SCAN+rVV10 run on chalcopyrite AGSe (I-42d), Ga-site Re (Re_{Ga}), substituted fraction x = 1/8 (remark: doubtful: it includes the strain energy of another functional's geometry) finished: substitutional energy = 3.7 eV
optPBE-vdW run on tetragonal Sc3RuPt2 (P4/mmm), (110)-oriented surface, 7.0 Å thick finished: DOS within ~0.2 eV of E_F = 0.746 states/eV per atom
DFT (r2SCAN) run on TiCoSi (P4/nmm) finished: DOS within ~0.4 eV of E_F = 0.642 states/eV per atom
hybrid DFT (HSE06) run on monoclinic Zr3Ta2Ti3Si8 (Pm), neutral Ti vacancy defect (Vac_{Ti}) (site 1 of 3), supercell of 32 atoms finished: DOS within ~0.4 eV of E_F = 0.326 states/eV per atom
r2SCAN+SOC run on Cs2PdS2 (Immm), (010) surface, 7.4 Å film finished: EA = 2.1 eV
r2SCAN+rVV10 run on monoclinic AuTlBr4 (C2/m), Tl-site Ga (Ga_{Tl}), 12.5% Ga substitution finished: lattice constant a = 7.689 Å, lattice parameter b = 12.88 Å, c = 4.140 Å, mean dopant–neighbour distance over the 8 closest atoms = 3.302 Å, relative change in volume per atom = -0.697 %
r2SCAN+SOC run on monoclinic indium niobate (InNbO4) (P2/c), (010)-oriented surface, 17.4 Å thick finished: EA = 3.5 eV
DFT (r2SCAN) run on ilmenite cadmium metastannate (R-3), O-site Ge (Ge_{O}), substituted fraction x = 1/24 finished: substitutional energy = 6.7 eV